Calculated properties

Within r2SCAN, N-substituted InAs (F-43m, 3.12% N occupancy on the As site, 5.6×10²⁰ cm⁻³) (periodic dopants (q = 0), undoped r2SCAN+rVV10 cell) (remark: not checked against measurements) is found to have a mean linear strain ε$_{lin}$ if the fixed-cell constraint were released of -0.578 %, a dopant lattice expansion coefficient β = (Δa/a)/N of -10.41 Å³ and a calculated lattice-strain contribution to the doping-induced band gap change of 0.095 eV.
Within r²SCAN+rVV10, the band of the bend of OH bonded to Hf (one mode per cell) at the reacting site before the step O-H* + Ru(EtCp)(dmpd) → O-Ru(EtCp)* + Hdmpd (dmpd = 2,4-dimethylpentadienyl) on hydroxylated monoclinic HfO2(-111), with 2.3 terminal OH and 2.3 bridging OH per nm² (1.3 nm² cell) is found to have a relative contribution of the named vibration to the band of 78 %.
A freestanding nanowire (growth direction [110], diameter 0.46 nm) of platinum dialuminide in #225 (periodic Al$_{3}$Pt cell of 4 atoms, competing spin-polarized solution, site moments reaching 0.04 μ_B and adding up to 0.1 μ_B per cell) was studied in r2SCAN, where its energy difference E − E$_{NM}$ per 4-atom cell equals -0.003 eV.
An O atom (bonded to 3 Ga; 2.50 Å from the defect) at an O vacancy holding one H (charge +1; as H on metal; the missing O was bonded to 3 Ga; nearest metals Ga at 1.7 Å, Ga at 1.9 Å, Ga at 2.8 Å, Ga at 2.9 Å and Ga at 3.2 Å) in Ga$_{2}$O$_{3}$ (amorphous) was studied in HSE06 on r²SCAN geometries (remark: such values missed their lab check; a learned potential made the glass), where its nuclear quadrupole coupling constant C_Q of ¹⁷O equals 6.16 MHz.
The band of the antisymmetric C-H stretch of CH3 bonded to three Mo (the higher in wavenumber of 2 such; one mode per cell) at the reacting site after the step NMe2* → NMe* + CH3* (earlier: NMe2 is adsorbed alone) on bare Mo(110) (1.1 nm² cell) was studied in rev-vdW-DF2 (remark: such values missed their lab check in r2SCAN+rVV10; the product may have lower forms), where its vibrational frequency in the harmonic approximation equals 2760 cm-1.
Mn$_{\mathrm{Al}}$ in luzonite Ga$_{0.75}$Al$_{0.25}$As in #215 (ordered structure, atoms exchanged with the bulk elements) was studied in r²SCAN with HSE06 band edges (remark: not checked against measurements), where its formation energy (E$_{F}$ = E$_{g}$/2) equals 0.82 eV and its equilibrium charge state for a mid-gap Fermi level equals -1 e.
Within r²SCAN ΔSCF on r²SCAN+rVV10 geometries, a Cl atom (in CH3AlCl; bonded to Al, and to La of the surface; accepting 2 H bonds from O) of the adsorbed product of the step O-H* + AlMe2Cl → O-AlMeCl* + CH4 on hydroxyl-terminated hexagonal La$_{2}$O$_{3}$(0001) with a surface OH density of 10.0 nm⁻² (θ = 0.83 nm⁻²) (remark: its lab check passed, but had no case like this; one of several forms of this termination; the surface is metastable, as it has a lower form; the product may have lower forms; a little less sure, as it converged slowly) is found to have a Cl 2p3/2 core ionization energy (relative to the vacuum level of the surface with no adsorbate, calibrated using one experimental peak) of 202.97 eV.
The band of the Si-B stretch of BH3 bonded to Si (one mode per cell) at the reacting site after the step B2H6(g) → BH3* + BH3(g) (at an adatom and the nearest rest atom (bare Si and bare Si)) on clean Si(111)-2×2 with adatoms (cell area 1.5 nm²) was studied in PBEsol (remark: not checked against measurements; the product may have lower forms; rough, from few k-points), where its infrared band strength per cell, summed over the two in-plane axes equals 3.8 km/mol.
An O atom (bonded to 3 In and 1 Ga; 3.00 Å from the defect) at interstitial H (charge -1; as a hydroxyl; nearest metals In at 2.4 Å, Ga at 2.6 Å, In at 2.8 Å, Ga at 3.1 Å and Ga at 3.3 Å) in amorphous indium-gallium oxide (1:1 In:Ga) was studied in HSE06 on r²SCAN geometries (remark: such values missed their lab check; a learned potential made the glass; metals trap two of the electrons, and in HSE06 such forms are almost never as stable as charge +1), where its nuclear quadrupole coupling constant C_Q of ¹⁷O equals -2.47 MHz.
Within LAK with a full core hole on r²SCAN geometries, an O atom (neighbours Ga at 1.88 Å (which has 3 O), Zn at 1.92 Å (4 O), In at 2.09 Å (5 O); 2.92 Å from the defect) at an O vacancy (charge 0; the missing O was bonded to 3 Ga and 1 Zn; nearest metals Ga at 1.4 Å, Ga at 1.8 Å, Ga at 2.4 Å, Zn at 2.5 Å and Ga at 3.7 Å) in amorphous In-Ga-Zn oxide (In:Ga:Zn = 1:4:1) (1 eV broadening, energy scale calibrated to ZnO's measured peak) (remark: such values missed their lab check; a learned potential made the glass) is found to have an onset energy of the oxygen K-edge NEXAFS spectrum at the 0.25 Mb level of 531.74 eV, an O K-edge XAS centroid (528–548 eV) of 538.70 eV, an O K-edge XAS peak position (1st of 4 peaks) of 533.6 eV, an absorption peak position E$_{peak}$ at the O K edge (peak 2 of 4) of 536.5 eV, an energy of the 3rd of 4 absorption maxima at the oxygen K edge of 541.9 eV and a photon energy of the 4th of 4 absorption maxima at the oxygen K edge of 546.8 eV.
The Mn$_{\mathrm{Ga}}$–Li$_{\mathrm{i}}$ pair in wurtzite gallium(III) nitride (charge +1, spin 2, about C1 symmetry, nucleus: Ga with 4 N at 1.93 to 1.96 Å, 3.01 Å from the atom with the most spin) was studied in r²SCAN on HSE06 geometries (remark: the isotropic part lacks core polarization; in a test radical the isotropic part was over 25% off the all-electron value), where its ⁶⁹Ga isotropic hyperfine coupling equals 16.7 MHz and its dipolar hyperfine coupling T(⁶⁹Ga) (A∥ = A$_{iso}$ + 2T) equals 1.09 MHz.
Within rev-vdW-DF2//r²SCAN+rVV10, the reaction Ta(NMe2)5 → Ta(NMe2)4* + NMe2* (dissociative adsorption) on bare W(110) (1.13 nm² cell) (remark: r2SCAN+rVV10 missed its lab check on barriers; a barrierless path may exist; a lower path may exist; other bonds change too) is found to have a ΔE‡ (from the start of the path) of 0.03 eV, an apparent barrier referenced to separated reactants of -2.04 eV, a barrier for the reverse reaction of 0.96 eV and an overall barrier height, largest energy difference between any state and a later, higher one of 0.03 eV.
a single Fe adatom at an A step (with a square microfacet) of Au(111) was studied in transition-state theory on r²SCAN+rVV10 (remark: this method missed its lab check on barriers; the adatom is metastable, as it's lower once it enters or rearranges the surface; the prefactor is assumed, and may be tenfold off; only a scale, as the barrier is under 3 kT), where its exchange-mediated step-descent rate per path, 25 °C equals 7.5e+11 s⁻¹, its exchange-mediated step-descent rate per path, 100 °C equals 9.2e+11 s⁻¹, its exchange-mediated step-descent rate per path, 250 °C equals 1.2e+12 s⁻¹ and its exchange-mediated step-descent rate per path, 400 °C equals 1.3e+12 s⁻¹.
A Zn atom (neighbours O at 1.92, 1.99 and 2.03 Å; H at 1.71 Å; nearest metal Zn at 2.93 Å; 1.71 Å from the defect) at an O vacancy holding one H (charge 0; as H on metal; the missing O was bonded to 5 Zn; nearest metals Zn at 2.0 Å, Zn at 2.2 Å, Zn at 2.2 Å, Zn at 2.4 Å and Zn at 2.5 Å) in amorphous Ga-Zn oxide (Ga:Zn = 1:5) was studied in r2SCAN (remark: not checked against measurements; a learned potential made the glass; it may ionize in a larger cell; the isotropic part lacks core polarization; this form is never the stable one in HSE06), where its isotropic part of the ⁶⁷Zn hyperfine interaction equals 13.9 MHz, its zinc-67 principal hyperfine parameter A of smallest magnitude equals 12.5 MHz, its ⁶⁷Zn HFC tensor principal value of intermediate magnitude equals 12.6 MHz and its ⁶⁷Zn hyperfine principal value (largest in magnitude) equals 16.5 MHz.
Within PW6B95-D3(BJ)//ωB97X-D3(BJ), the reactant complex of the gas-phase abstraction Rh(MeCp)(chd) + OH → Rh(cyclo[CH2CHCHCHCHCH])(MeCp) + H2O (doublet; chd: 1,3-cyclohexadiene) (remark: not checked against measurements) is found to have a H(298 K) − ΣH(free reactants, 298 K) of -128.5 kJ/mol.
Within r2SCAN, an O atom (bonded to 1 In and 3 Zn; 2.73 Å from the defect) at an O vacancy holding two H (charge 0; as two H on metals; the missing O was bonded to 1 In and 3 Zn; nearest metals In at 2.0 Å, Zn at 2.1 Å, Zn at 2.1 Å, Zn at 2.3 Å and In at 3.3 Å) in amorphous indium-zinc oxide (1:3 In:Zn) (remark: not checked against measurements; a learned potential made the glass; with the core hole its sign may differ) is found to have an initial-state ΔBE(O 1s) vs. the O mean in the defect-free film of 0.03 eV and a defect-induced initial-state shift in the O 1s binding energy of the same atom of -0.40 eV.
An O atom (bonded to 3 In and 1 Zn at 2.05 to 2.19 Å) in amorphous indium gallium zinc oxide with an atomic ratio of In:Ga:Zn = 2:1:1 (defect-free, melt-quenched sample 8) was studied in LAK on r²SCAN geometries (remark: such values missed their lab check; a learned potential made the glass), where its nuclear quadrupole coupling constant C_Q of ¹⁷O equals 2.63 MHz.
Within PBEsol, grain boundary diffusion of Mn along the Σ5 (310)[001] symmetric tilt grain boundary in fcc Ir (remark: the same calculation in r2SCAN missed its lab check; may depend on the cell's width) is found to have a Q along [001] (formation + migration) of 1.93 eV, a minimum activation energy over directions, referenced to bulk diffusion of -2.61 eV and an activation energy in the easiest direction minus the bulk value, plus the segregation energy of -2.53 eV.
Within HSE06 on r²SCAN+rVV10 geometries, iodine-doped 2H-MoSe$_{2}$ (P63/mmc) at a doping concentration of 2.0×10²¹ cm⁻³ (6.25% of Se sites) (periodically doped bulk layered solid, neutral dopants, cell held at the pristine r2SCAN+rVV10 size and shape, no spin-orbit interaction) (remark: not checked against measurements) is found to have a calculated E$_{C}$ − E$_{V}$ of the undoped host of 1.388 eV.
Within HSE06, C on N's site beside a vacancy of N in free-standing monolayer h-BN (remark: the conduction band edge is a weakly bound state; such values missed their lab check) is found to have a (+/0) charge transition level below the CBM of 5.10 eV and a (0/−) charge transition level below the CBM of 0.85 eV.
Within HSE06 on r²SCAN+rVV10 geometries, 3.12 cat.% Ca-doped tetragonal HfO$_{2}$ (P42/nmc) with 1.56% compensating plus 3.12% uncompensated vacancies on the O sites (zero pressure, one Hf$_{31}$CaO$_{61}$ SQS) (remark: not checked against measurements; the tetragonal cell is distorted, and is tetragonal only on average) is found to have a calculated energy gap (counting any defect levels) of 1.81 eV.
orthorhombic antipolar ZrO$_{2}$ (space group No. 61, Pbca) containing gallium on 6.25% of its cation sites and charge-balancing oxygen vacancies on 1.56% of its O sites (+3% biaxial strain relative to the polar phase's (111) plane, lowest-energy orientation for this phase, one Zr$_{30}$Ga$_{2}$O$_{63}$ SQS cell) was studied in LDA (remark: not checked against measurements), where its smallest pseudocubic lattice constant equals 5.050 Å, its intermediate pseudocubic lattice parameter equals 5.087 Å and its longest pseudocubic lattice parameter equals 5.241 Å.
An ordered monolayer of the phosphonic acid C10H6F17O3P (R-PO(OH)2 → RPO3H* + ½ H2, R = 1H,1H,2H,2H-perfluorodecyl) on clean Al(111) single-crystal surface (2.9 molecules/nm², 1 per cell) was studied in rev-vdW-DF2 (remark: this kind of calculation missed its lab check), where its molecular layer thickness, taken as the vertical distance from the uncoated surface's top atom to the layer's top atom, H not counted equals 13.3 Å.
A Ga atom (neighbours O at 1.83, 1.83 and 1.85 Å; H at 1.62 Å; nearest metal Ga at 2.97 Å; 1.62 Å from the defect) at an O vacancy holding two H (charge 0; as two H on metals; the missing O was bonded to 1 In and 3 Zn; nearest metals Zn at 1.8 Å, In at 1.9 Å, Zn at 2.0 Å, Zn at 3.2 Å and Zn at 3.2 Å) in amorphous InGaZnO4 of low density (4.75 g/cm³) was studied in HSE06 ΔSCF on r²SCAN geometries (remark: not checked against measurements; a learned potential made the glass; includes a lasting rearrangement of the glass), where its Ga 2p binding energy relative to the average for gallium in the defect-free film equals 0.09 eV.
a ferroelectric o-phase (Pca21) ZrO$_{2}$ (001) layer between two grounded Mo (110) contacts (8 cation planes thick, bcc Mo strained to fit the film, abrupt single-domain model, polarization counted from cubic fluorite, with 1/2 O removed for each outermost cation at its top interface, polarized away from the top interface, planes counted from the interface that the polarization points away from) was studied in r²SCAN+rVV10 (remark: not checked against measurements), where its local density of states at the Fermi energy in cation plane 7 equals 0.0072 per eV per cation and its local density of states at the Fermi energy in cation plane 8 equals 0.15 per eV per cation.
Na$_{\mathrm{Nb}}$ in B-niobia was studied in DD-RSH-CAM, where its (0/−) charge transition level above the VBM equals 2.12 eV, its (0/−) charge transition level below the CBM equals 2.70 eV, its (−/4−) charge transition level above the VBM equals 2.47 eV and its (−/4−) charge transition level below the CBM equals 2.35 eV.
Within PBE0-D3(BJ)//ωB97X-D3(BJ), the gas-phase dissociative ionization e⁻ + Te(NH2)(NHtBu) → Te(NHtBu)⁺ + NH2 + 2 e⁻ (remark: not checked against measurements; a ground state's spin is unsure) is found to have a 0 K thermochemical threshold energy of 9.64 eV.
gaseous WCl5(py) (name: pentachloro(pyridine)tungsten) was studied in ωB97M-V without VV10//ωB97X-D3(BJ) (remark: not checked against measurements), where its isotropic static electronic polarizability equals 27.6 Å³.
gaseous Mo(NtBu)2(OH) (name: bis(tert-butylimido)(hydroxo)molybdenum) was studied in binary-encounter-Bethe (BEB) theory on G0W0 levels//ωB97X-D3(BJ) (remark: not checked against measurements), where its total ionisation cross section σ$_{ion}$ for 8 eV electrons equals 0.0264 Å², its total ionisation cross section σ$_{ion}$ for 10 eV electrons equals 0.581 Å², its total ionisation cross section σ$_{ion}$ for 12 eV electrons equals 1.79 Å², its total ionisation cross section σ$_{ion}$ for 15 eV electrons equals 5.51 Å², its total ionisation cross section σ$_{ion}$ for 20 eV electrons equals 13.5 Å² and its total ionisation cross section σ$_{ion}$ for 30 eV electrons equals 24.7 Å².
The reaction O-GaCl2* + Sb(SiMe3)3 → O-GaCl(Sb(SiMe3)2)* + SiMe3Cl (ligand swap with a co-reactant; following O-H* + GaCl3 → O-GaCl2* + HCl; the grafted Ga is bonded to one O and one OH of the surface) on silanol-terminated SiO$_{2}$(101) in the α-cristobalite structure, α$_{OH}$ = 4.9 OH/nm² (single silanols only) (1.63 nm² surface cell) was studied in rev-vdW-DF2//r²SCAN+rVV10 (remark: not checked against measurements), where its energy barrier measured from the adsorbed state equals 1.18 eV, its apparent barrier referenced to separated reactants equals -0.19 eV and its reverse barrier height with respect to the products in their adsorbed state equals 1.06 eV.
nickel monoaluminide in #221 (uniaxial tension along [100] superimposed on a constant hydrostatic tensile stress of 2 GPa, other stress components relaxed, stress and strain relative to the hydrostatic state) was studied in r2SCAN (remark: past the first instability in r2SCAN), where its volumetric strain at a tensile strain of 40% equals 12.1 %, its volumetric strain at a tensile strain of 42.5% equals 13.7 %, its volumetric strain at a tensile strain of 45% equals 15.4 %, its volumetric strain at a tensile strain of 47.5% equals 17.0 %, its volumetric strain at a tensile strain of 50% equals 18.8 % and its volumetric strain at a tensile strain of 52.5% equals 20.6 %.
a regular Si-Si bond plus added chlorine in the near-interface region of SiO$_{2}$-covered Si(001) (model 2) (in the silicon, 1.9 Å away from interface 1) was studied in HSE06 (remark: one site in one model; the defect moves or rebonds away from this site; its rebonding leaves an atom further out short of a bond; this method missed its lab check), where its isotropic Si-29 hyperfine coupling constant of the atom with the largest spin density, charge state 0 equals -244.0 MHz.